A top Ga atom (originally bonded to 3 F and 2 O) carrying 3 Cl (the surface has 3 F fewer) on fluorinated β-Ga2O3(010), with 11.6 F per nm² (1.37 nm² cell) was studied in r²SCAN+rVV10 (remark: a state may be metastable; the surface is metastable, as it has a lower form), where its Bader charge of the Ga atom equals 1.83 e, its total Bader charge of the ligands equals -1.58 e, its displacement of the Ga atom toward the vacuum equals 1.50 Å, its shortest Ga–surface bond length equals 1.84 Å and its number of bonds still linking the Ga atom to the surface equals 2.
Within DFT (r2SCAN), substitutional gallium on the aluminum site in ordered Sc0.125Al0.875N (Cm) (an ordered alloy, on the 2a site with 4 N neighbours at a mean 1.91 Å) is found to have a Bader charge of the Ga atom in charge state 0 of 1.63 e.
Within DFT (r2SCAN), substitutional gallium on the tantalum site in B-tantalum pentoxide is found to have a Bader charge of the Ga atom in charge state 0 of 2.07 e, a Bader charge of the Ga atom in charge state -1 of 2.07 e and a Bader charge of the Ga atom in charge state -2 of 2.07 e.
A neutral Ga atom on In's site in clean InN(0001)-(2×2) surface with In adatoms (1.30 nm² cell) was studied in r²SCAN+rVV10, where its Bader charge of the Ga atom (in the top atomic layer (a site that bears an adatom)) equals 1.50 e and its Bader charge of the Ga atom (in the fifth atomic layer) equals 1.65 e.